{"compound": "MgSc2VO6", "space_group": "P1", "method": "r2SCAN+U", "mean electron effective mass [m_e]": 12.00}
{"compound": "Cs2Mg2Te2Se", "space_group": "C2/m", "method": "r2SCAN+rVV10 shifted to the HSE06 gap", "refractive index at long wavelengths": 2.11, "electronic permittivity": 4.46, "refractive index at 589 nm": 2.22, "birefringence at long wavelengths": 0.046, "birefringence at 589 nm": 0.059, "Abbe number": 14}
{"compound": "monoclinic Li2BaP2O7", "space_group": "C2/c", "method": "r2SCAN + spin-orbit coupling", "valence spin splitting [meV]": 0.00, "valence spin splitting coefficient α [eV Å]": 0.00, "conduction spin splitting [meV]": 0.00, "conduction spin splitting coefficient α [eV Å]": 0.00}
{"compound": "orthorhombic Sc3Sn7", "space_group": "Cmmm", "method": "r2SCAN", "interband ε2 (0.5 eV)": 123, "interband ε2 (0.75 eV)": 71, "interband ε2 (1 eV)": 58, "interband ε2 (1.25 eV)": 44, "interband ε2 (1.5 eV)": 38, "interband ε2 (2 eV)": 26}
{"compound": "Ca2In5Sn", "space_group": "Pbam", "method": "r2SCAN", "plasma frequency [eV]": 6.31, "rms Fermi velocity [×10⁵ m/s]": 9.45, "resistivity times mean free path [×10⁻¹⁶ Ω m²]": 12.4, "lowest plasma frequency [eV]": 6.13, "highest plasma frequency [eV]": 6.43, "resistivity times mean free path along best axis [×10⁻¹⁶ Ω m²]": 12.1}
{"compound": "monoclinic RbCe2SbS8", "space_group": "Cm", "method": "r2SCAN+rVV10", "electron mass (along a) [m_e]": 9.4}
{"compound": "K4PuO6", "space_group": "R-3c", "method": "HSE06", "computed least direct gap [eV]": 2.33}
{"compound": "tetragonal ThAsS", "space_group": "P4/nmm", "method": "r2SCAN", "shear modulus [GPa]": 52.4, "Young's modulus [GPa]": 135, "Poisson ratio": 0.28, "density [g/cm³]": 8.31, "hydrostatic bulk modulus [GPa]": 103, "universal anisotropy index": 0.07}
{"compound": "orthorhombic TbPd2Ge", "space_group": "Pnma", "method": "r2SCAN", "reflectance (450 nm) [%]": 46, "reflectance (550 nm) [%]": 54, "reflectance (633 nm) [%]": 54, "reflectance (650 nm) [%]": 54}
{"compound": "monoclinic Cs3LaCl6", "space_group": "C2/c", "method": "r2SCAN+rVV10", "volume [Å³/atom]": 36}
{"compound": "monoclinic RbLiPbS2", "space_group": "C2/m", "method": "r2SCAN + spin-orbit coupling", "r2SCAN gap with the coupling [eV]": 2.01}
{"compound": "tetragonal NbVPd2", "space_group": "P4/mmm", "method": "r2SCAN", "quadrupole coupling size (V) [MHz]": 0.310, "highest NQR line (V) [MHz]": 0.066, "field gradient Vzz (Pd) [×10²¹ V/m²]": 1.23, "field gradient's asymmetry (Pd)": 0.23, "quadrupole coupling size (Pd) [MHz]": 19.6, "highest NQR line (Pd) [MHz]": 5.82}
{"compound": "monoclinic CaY3Bi4", "space_group": "P2/c", "method": "r2SCAN+rVV10", "electrons per atom (filled shells, Y 4d)": 1.9, "electrons per atom (filled shells, Bi 6s)": 1.7, "band centre from the Fermi level (filled shells, Bi 6s) [eV]": -10.14, "electrons per atom (filled shells, Bi 6p)": 4.0, "band centre from the Fermi level (filled shells, Bi 6p) [eV]": -1.55}
{"compound": "tetragonal BaSrIrO4", "space_group": "I4mm", "method": "r2SCAN", "plasma frequency [eV]": 2.51, "rms Fermi velocity [×10⁵ m/s]": 3.38, "resistivity times mean free path [×10⁻¹⁶ Ω m²]": 27.8, "lowest plasma frequency [eV]": 0.20, "highest plasma frequency [eV]": 3.07, "resistivity times mean free path along best axis [×10⁻¹⁶ Ω m²]": 18.6}
{"compound": "trigonal YSiBO5", "space_group": "P31", "method": "r2SCAN", "elastic constant (C15) [GPa]": -2.4}
{"compound": "orthorhombic PrNi12B6", "space_group": "Cmc21", "method": "r2SCAN", "electrons per atom (filled shells, Pr 5d)": 2.1, "band centre from the Fermi level (filled shells, Pr 5d) [eV]": -3.05, "electrons per atom (filled shells, Ni 3d)": 8.8, "band centre from the Fermi level (filled shells, Ni 3d) [eV]": -2.41, "electrons per atom (filled shells, B 2p)": 2.7, "band centre from the Fermi level (filled shells, B 2p) [eV]": -4.54}
{"compound": "triclinic C6H20FeN14O8", "space_group": "P-1", "method": "r2SCAN+rVV10", "bulk over shear modulus": 2.53, "longitudinal sound speed [km/s]": 4.54, "transverse sound speed [km/s]": 2.31, "mean sound speed [km/s]": 2.59, "Debye temperature [K]": 369, "minimum lattice thermal conductivity [W/(m K)]": 1.2}
{"compound": "orthorhombic In2SiF6", "space_group": "Fmmm", "method": "r2SCAN+rVV10", "electrons per atom (filled shells, In 5s)": 1.7, "band centre from the valence band top (filled shells, In 5s) [eV]": -1.82, "electrons per atom (filled shells, In 5p)": 0.6, "band centre from the valence band top (filled shells, In 5p) [eV]": -4.08, "electrons per atom (filled shells, Si 3p)": 0.7, "band centre from the valence band top (filled shells, Si 3p) [eV]": -7.59}
{"compound": "rhombohedral Ni5Sb(PO4)6", "space_group": "R3", "method": "r2SCAN+U", "bulk over shear modulus": 2.07, "longitudinal sound speed [km/s]": 6.71, "transverse sound speed [km/s]": 3.63, "mean sound speed [km/s]": 4.05, "Debye temperature [K]": 528, "minimum lattice thermal conductivity [W/(m K)]": 1.5}
{"compound": "La5AgSi2", "space_group": "I4/mcm", "method": "r2SCAN", "electrons per atom (filled shells, La 5d)": 2.2, "band centre from the Fermi level (filled shells, La 5d) [eV]": -1.37, "electrons per atom (filled shells, La 4f)": 0.1, "band centre from the Fermi level (filled shells, La 4f) [eV]": -1.16, "electrons per atom (filled shells, Ag 4d)": 9.7, "band centre from the Fermi level (filled shells, Ag 4d) [eV]": -4.93}
{"compound": "monoclinic C14H20FNOS", "space_group": "P21", "method": "r2SCAN+rVV10", "hole mass (along a) [m_e]": 6.7, "hole mass (along b) [m_e]": 8.0}
{"compound": "Ti2Ni2GeSb", "space_group": "I-42d", "method": "r2SCAN", "quadrupole coupling size (Ni) [MHz]": 8.08, "highest NQR line (Ni) [MHz]": 4.60, "field gradient Vzz (Ge) [×10²¹ V/m²]": -1.76, "field gradient's asymmetry (Ge)": 0.00, "quadrupole coupling size (Ge) [MHz]": 8.35, "highest NQR line (Ge) [MHz]": 1.39}
{"compound": "orthorhombic Ca2Cu3Ge5", "space_group": "Ibam", "method": "r2SCAN", "nearest neighbours (Cu–Ge) [Å]": 2.37, "nearest neighbours (Ca–Ge) [Å]": 3.02}
{"compound": "rhombohedral La6SeCl8", "space_group": "R-3", "method": "r2SCAN+rVV10", "plasma frequency [eV]": 2.96, "rms Fermi velocity [×10⁵ m/s]": 4.19, "resistivity times mean free path [×10⁻¹⁶ Ω m²]": 25.4, "lowest plasma frequency [eV]": 0.28, "highest plasma frequency [eV]": 3.62, "resistivity times mean free path along best axis [×10⁻¹⁶ Ω m²]": 17.0}